First-principles data

single-layer NbOI2 sheet with the NbOI2-type lattice, at +4% strain along the halogen-bridged axis with the other axis held, in a form with the cell's two metals shifted opposite ways, on the polar form's lattice; r2SCAN+rVV10 (remark: not checked against measurements); relative energy vs. the polar state: 3.08 meV per 8-atom cell
an NbOI2-type monolayer of TaOFCl (Cl and F on alternate bridges, with the metals paired across Cl), in a form with no polar shift, on the polar form's lattice; r2SCAN (remark: not checked against measurements; it has no polar well); relative energy vs. the polar state: 0.0 meV per 8-atom cell